Simulation summary

* non-crystalline SiC hydrogenated to 42 at.% H (cell formula Si40C44H60), reaction Si-CH3 + HBr → Si-Br + CH4 of one molecule with one Si-CH3 bond, at one 1.89 Å bond picked as typical, with the attacked Si bonded to 3 C and 1 Si, and the leaving C to 3 H and 1 Si at angles of 107°, 107° and 119° to the bond, in the product: r²SCAN+rVV10 (remark: the glass is a bond-switching model) internuclear distance r between the attacked silicon and the bromine of the attacking molecule 2.29 Å